LDA gives a (111)-oriented surface of Co3Ni intermetallic in Pm-3m (4.0 Å film) (remark: doubtful) a net magnetization of 1.41 Bohr magnetons per atom.
r2SCAN predicts that the neptunium osmium silicide NpOs2Si2 in I4/mmm has a net magnetization of 0.73 Bohr magnetons per atom.
r²SCAN+rVV10 gives the (010) surface of LiMnF4 in P21/c (4.6 Å film) a net magnetization of 0.67 Bohr magnetons per atom.
r2SCAN predicts that a film, in (100) orientation, of hafnium titanium vanadium oxide HfTiV2O8 (about 10 Å thick (on the ordered crystal's own axes)) has a net magnetization of 0.17 Bohr magnetons per atom.
HSE06 predicts that Fe5Ni intermetallic in C2/m (remark: not the ground state) has a net magnetization of 2.43 Bohr magnetons per atom.
HSE06 predicts that CsMnBr3 in P63/mmc (remark: not the ground state) has a net magnetization of 1.00 Bohr magnetons per atom.
PBEsol predicts that a (10-11)-oriented surface of Mn3Fe2Co2 intermetallic in R-3m (10.5 Å film) (remark: doubtful) has a net magnetization of 0.53 Bohr magnetons per atom.
rSCAN predicts that a 2D sheet of CrSiTe3 in R-3 (1 layer) has a net magnetization of 0.60 Bohr magnetons per atom.
HSE06 predicts that the (110) surface of MnCu3Al4 in P4/mmm (6.2 Å film) has a net magnetization of 0.45 Bohr magnetons per atom.
rVV10 predicts that a 2D sheet of OsO2Cl2 in I4/mmm (2 layers) (remark: doubtful: the cells may be in different spin or electronic states, so their differences needn't come from the stated change) has a net magnetization of 0.00 Bohr magnetons per atom.
r²SCAN+rVV10 predicts that a (101)-oriented surface of V4Fe5Al intermetallic in P4/mmm (11.1 Å film) (remark: doubtful) has a net magnetization of 0.69 Bohr magnetons per atom.
HSEsol predicts that the (100) surface of NbFeNi2 in I4/mmm (9.0 Å film) has a net magnetization of 0.63 Bohr magnetons per atom.
MVS gives fcc Co a net magnetization of 1.79 Bohr magnetons per atom. When Co (Fm-3m) is measured, the saturation moment per atom is 1.753 μB (fcc, 0 K).
HSE06 gives a film, in (001) orientation, of iron fluoride FeF2 (about 10 Å thick) (remark: not the ground state) a net magnetization of 1.33 Bohr magnetons per atom.
rev-vdW-DF2 gives Fe3Pt6MnNi2 in C2/m (remark: not the ground state) a net magnetization of 1.38 Bohr magnetons per atom.
MS0 gives MnFe2Al3 in P2/m a net magnetization of 0.49 Bohr magnetons per atom.
LAK predicts that V3PtS7Te in R3m has a net magnetization of 0.27 Bohr magnetons per atom.
PBEsol gives a (100)-oriented surface of europium rhodium germanide EuRh2Ge2 in I4/mmm (4.1 Å film) a net magnetization of 1.37 Bohr magnetons per atom.
r2SCAN gives a (11-20)-oriented surface of IrCo7 intermetallic in R-3m (5.1 Å film) (remark: doubtful: the cells may be in different spin or electronic states, so their differences needn't come from the stated change) a net magnetization of 1.78 Bohr magnetons per atom.
HSE06 predicts that the (001) surface of ThCrS3 in Pnma (11.7 Å film) (remark: not the ground state) has a net magnetization of 0.80 Bohr magnetons per atom.
BEEF-vdW gives a film, in (110) orientation, of Co2PtNi2 intermetallic (about 7 Å thick (on the ordered crystal's own axes)) a net magnetization of 1.01 Bohr magnetons per atom.
PBEsol gives a (010)-oriented surface of manganese iron sulfide MnFeS3 in P2_1/m (8.1 Å film) (remark: doubtful) a net magnetization of 0.31 Bohr magnetons per atom.
HSE06 gives Mn2Pd6Ag intermetallic in C2/m (remark: not the ground state) a net magnetization of 1.10 Bohr magnetons per atom.
HSE06 predicts that a (001)-oriented surface of silver tin manganese telluride AgSnMnTe3 in P2_1/m (9.3 Å film) has a net magnetization of 0.67 Bohr magnetons per atom.